Simulation summary

r2SCAN+rVV10 gives initially bare hexagonal La2O3(0001) after adsorption of 0.8 HBr per nm² (surface unit cell of 1.20 nm²) (remark: from a provisional projection) a mean H-O ICOHP (added H bonded to 1 O) of -9.28 eV and a mean H-O bond order ICOBI (added H bonded to 1 O) of 0.79.